When the band of the umbrella of CH3 bonded to N (one mode per cell) at the reacting site after the step (O)2Hf(NEtMe)2* + H2O → (O)2Hf(NEtMe)(OH)* + HNEtMe (earlier: Hf(NEtMe)4 binds at O-H and loses NEtMe as HNEtMe, then the grafted group loses NEtMe as HNEtMe to another O-H) on amorphous SiO₂ surface carrying 4.1 × 10¹⁴ OH/cm² (1.5 nm² surface cell) is calculated with r2SCAN+rVV10 (remark: such values missed their lab check in r2SCAN+rVV10; one small patch, and a learned potential made the glass; the product may have lower forms), the harm. freq. is 1438 cm-1.
We ran rev-vdW-DF2 on the band of the Hf-O stretch of OH bonded to two Hf (the lower in wavenumber of 2 such; one mode per cell) at the reacting site before the step O-HfCl3* + H2O → O-HfCl2(OH)* + HCl (earlier: HfCl4 binds at O-H and loses Cl as HCl) on OH-covered monoclinic HfO₂(1̄11) (2.3 terminal OH nm⁻², 2.3 bridging OH nm⁻²) (1.3 nm² surface cell) (remark: such values missed their lab check in r2SCAN+rVV10; less sure, as it couples to atoms that were held) and found that its harm. freq. is 420 cm-1.